[r2SCAN] Sc₂YN [R3̄m, No. 166], (112̄0) surface, 8.1 Å thick layer: density of states within about 0.2 eV of the Fermi level = 1.007 states/eV per atom
[rev-vdW-DF2] VSnSSe3 [Pm]: net moment = 0.1 μB/atom
[MACE-MPA-0 (machine-learned potential)] Zr5RuFe4 [P4/mmm]: elastic constant C44 = 40.42 GPa, Poisson's ratio (Hill average) = 0.320, longitudinal speed of sound in a polycrystal = 5.200 km/s, transverse speed of sound in a polycrystal = 2.676 km/s, elastic Debye temperature = 351.7 K
[rev-vdW-DF2] B₂NAs [C2, No. 5], freestanding sheet, layer count 2: cleavage energy = 0.3 J/m2
[LDA] Ca2Hf3O8 [C2/m], (100) surface, 5.2 Å film: electron affinity = 1.0 eV
[LDA] AuAgCs₂Te₂ [P6̄m2, No. 187], (112̄0) surface, 9.5 Å thick layer: electron affinity = 2.6 eV
[SevenNet-0 (machine-learned potential)] ScTaCo2Bi2 [Pmn21]: energy of formation = -0.2 eV/atom
[GW (G0W0@HSE06)] HgAg₂Br₂I₂ [P2, No. 3], neutral mercury interstitial, 28-atom supercell: theoretical gap between filled and empty levels = 2.132 eV
[PBEsol] Nb₂SiC [P6₃/mmc, No. 194]: theoretical band gap = 0.0 eV
[r2SCAN] Rh₃W [I4/mmm, No. 139]: energy of formation = -0.2 eV/atom
[r2SCAN] Zn₂Zr₄S [C2/m, No. 12], (100) surface, 8.9 Å thick layer: mean distance to the nearest neighbour = 2.521 Å, distance between the film's outermost nuclei = 7.678 Å, shortest distance between two atoms = 2.422 Å
[r2SCAN] L12 TiIr3 [Pm-3m], Mo substituting for Ti, 1 in 8: substitution energy = 1.3 eV
[r2SCAN] SnSi5C4Ge2 [Pmm2], As substituting for C (site 1 of 4), 1 in 16: density of states within about 0.4 eV of the Fermi level = 0.104 states/eV per atom
[PET-OMat-S (machine-learned potential)] MoHfV₂O₈ [Cmm2, No. 35] (remark: doubtful: it relaxed to a cell whose proportions differ from the given one's by over 8%): volume = 11 Å³/atom
[r2SCAN] Ba2Ta2O7 [Cmcm], Sr substituting for Ba (12-fold site), 1 in 8: lattice constant a = 4.035 Å, lattice constant b = 27.34 Å, lattice constant c = 5.867 Å, mean distance from the doped site to its 12 nearest neighbours = 2.823 Å, change in volume per atom = -0.520 %
[r²SCANh] La2NiGeO6 [C2/m] (remark: not the ground state): theoretical widest gap near the Fermi level = 3.846 eV, theoretical gap between filled and empty levels = 3.846 eV, largest spin moment on one atom = 1.724 μB